Calculated properties

Compound & Space group & Case & Theory & Remark & Result & experimental value \\
\hline
Sc4As3S & Cmmm, orthorhombic & neutral As self-interstitial, 32-atom cell & DFT (PBEsol) & - & density of states within about 0.4 eV of the Fermi level 0.248 states/eV per atom & - \\
MgLa2Cu2 & P4/mbm & neutral Cu vacancy, 30-atom cell & DFT (PBEsol) & - & density of states within about 0.4 eV of the Fermi level 0.955 states/eV per atom & - \\
HfMoN & P4/nmm, tetragonal & Se replacing N, 1 in 8 & BEEF-vdW & - & density of states within about 0.4 eV of the Fermi level 0.397 states/eV per atom & - \\
Ca4Sn2N & I41/amd, tetragonal & - & DFT-LDA & - & density of states within about 0.4 eV of the Fermi level 0.484 states/eV per atom & - \\
G-phase MnAl12 & - & Co replacing Al, 8.33% Co & HSE06 hybrid DFT & - & density of states within about 0.4 eV of the Fermi level 0.320 states/eV per atom & - \\
TaW2SnS8 & - & 2D slab & WC & - & density of states within about 0.4 eV of the Fermi level 0.314 states/eV per atom & - \\
Sr2CaLaNi8 & R3m & - & r2SCAN meta-GGA & - & density of states within about 0.4 eV of the Fermi level 0.731 states/eV per atom; energy of mixing from Ca3LaNi8 and Sr3LaNi8 in the R3m structure 7.164 meV/atom & - \\
Fe5Al8 & I-43m, cubic & Pt replacing Fe (12-fold site), 1 in 10 & HSE06 hybrid DFT & - & density of states within about 0.4 eV of the Fermi level 0.302 states/eV per atom; spin polarisation near the Fermi level -14.32 %; net spin moment of the cell 19.09 μB; largest spin moment on one atom 2.776 μB & - \\
B2 PdAl & Pm-3m, cubic & Hg replacing Al, 1 in 16 & r2SCAN meta-GGA & - & density of states within about 0.4 eV of the Fermi level 0.313 states/eV per atom & - \\
TaW2MoS8 & Cm & - & vdW-DF & - & density of states within about 0.4 eV of the Fermi level 0.261 states/eV per atom & - \\
BaRhPt2Ga4 & R-3m, rhombohedral & neutral vacant Ga site (13-fold site), 32-atom cell & r2SCAN meta-GGA & - & density of states within about 0.4 eV of the Fermi level 0.402 states/eV per atom & - \\
Zr2RuGe2 & P4/mbm, tetragonal & neutral H interstitial, 30-atom cell & DFT-LDA & - & density of states within about 0.4 eV of the Fermi level 0.424 states/eV per atom & - \\
ScAu8Ag2 & C2/m & - & DFT (PBEsol) & - & density of states within about 0.4 eV of the Fermi level 0.285 states/eV per atom; shear modulus (Hill average) 41.85 GPa; Young's modulus (Hill average) 115.1 GPa; Poisson's ratio (Hill average) 0.376; longitudinal speed of sound in a polycrystal 3.596 km/s; transverse speed of sound in a polycrystal 1.605 km/s & - \\
Mg5ZnGa2 & P63/mmc, hexagonal & Cu replacing Zn, 1 in 6 & N12 & - & density of states within about 0.4 eV of the Fermi level 0.290 states/eV per atom & - \\
TiNi5Si & P4/mmm, tetragonal & Fe replacing Ni (12-fold site), 1 in 20 & MS-B86bl & - & density of states within about 0.4 eV of the Fermi level 0.445 states/eV per atom & - \\
DyRh2Si2 & I4/mmm, tetragonal & - & r2SCAN meta-GGA & - & density of states within about 0.4 eV of the Fermi level 1.036 states/eV per atom; spin polarisation near the Fermi level -61.24 %; largest spin moment on one atom 4.708 μB & ordered moment 9.9 μB (for Dy, neutron diffraction) \\
Mn4Co8Al2SnSi & C2/m, monoclinic & - & DFT (PBEsol) & - & density of states within about 0.4 eV of the Fermi level 0.494 states/eV per atom; spin polarisation near the Fermi level 67.44 %; shear modulus (Hill average) 108.5 GPa; Young's modulus (Hill average) 278.7 GPa; highest zone-centre vibration of the computed cell 362.5 cm⁻¹; largest spin moment on one atom 2.883 μB & - \\
Nb8Co & I4/mmm & - & r2SCAN meta-GGA & - & density of states within about 0.4 eV of the Fermi level 0.945 states/eV per atom & - \\
Sc4Ru2GaSn & R-3m, rhombohedral & neutral vacant Sc site (next to 1 Ga, 4 Ru, 6 Sc and 3 Sn), 32-atom cell & HSE06 hybrid DFT & - & density of states within about 0.4 eV of the Fermi level 0.432 states/eV per atom & - \\
Sc4RhPd2In & R-3m, rhombohedral & Zn replacing Pd, 1 in 8 & HSE06 hybrid DFT & - & density of states within about 0.4 eV of the Fermi level 0.450 states/eV per atom & - \\
LuCo3 & C2/m, monoclinic & Ir replacing Co (site 2 of 3), 1 in 27 & r2SCAN meta-GGA & - & density of states within about 0.4 eV of the Fermi level 0.817 states/eV per atom; spin polarisation near the Fermi level -56.37 %; net spin moment of the cell 37.12 μB; largest spin moment on one atom 1.848 μB & - \\
Hf3AlN & Cmcm, orthorhombic & - & HSE06 hybrid DFT & - & density of states within about 0.4 eV of the Fermi level 0.378 states/eV per atom & - \\
LaRh2B2N & I4/mmm & S substituting for N, 1 in 5 & r²SCAN+D3(BJ)-ATM & - & density of states within about 0.4 eV of the Fermi level 0.175 states/eV per atom & - \\
Mg4La2IrRh & Amm2, orthorhombic & Ca replacing Mg (next to 2 Ir, 5 La, 4 Mg and 1 Rh), 1 in 12 & vdW-DF-C09 & - & density of states within about 0.4 eV of the Fermi level 0.651 states/eV per atom & - \\
RhCo6 & I4/mmm, tetragonal & Al replacing Co (site 2 of 3), 1 in 30 & r2SCAN meta-GGA & - & density of states within about 0.4 eV of the Fermi level 0.812 states/eV per atom; spin polarisation near the Fermi level -60.60 %; net spin moment of the cell 56.64 μB; largest spin moment on one atom 1.973 μB & - \\
CaHfAg2Sb4 & P4mm, tetragonal & neutral Sb self-interstitial, 32-atom cell & r²SCAN+D3(BJ)-ATM & - & density of states within about 0.4 eV of the Fermi level 0.338 states/eV per atom & - \\
YBiS & P4/nmm, tetragonal & - & r2SCAN meta-GGA & doubtful & density of states within about 0.4 eV of the Fermi level 0.094 states/eV per atom & - \\
Y2AuIn8 & Cmmm, orthorhombic & neutral Au-on-Y antisite defect, 33-atom cell & SG4 & - & density of states within about 0.4 eV of the Fermi level 0.395 states/eV per atom & - \\
AuCu2GaTe4 & I-42m, tetragonal & Cd replacing Ga, 1 in 4 & r²SCAN+SOC & - & density of states within about 0.4 eV of the Fermi level 0.540 states/eV per atom & - \\
Rh6B2Sn3Bi2 & P-62m & Fe substituting for Rh, 1 in 12 & HSE03 & - & density of states within about 0.4 eV of the Fermi level 0.334 states/eV per atom & - \\
In2Al2P3Sb & Cm, monoclinic & - & DFT (PBEsol) & - & density of states within about 0.4 eV of the Fermi level 0.115 states/eV per atom & - \\
Ir2Ni & Pnma, orthorhombic & - & DFT (PBEsol) & - & density of states within about 0.4 eV of the Fermi level 1.338 states/eV per atom & - \\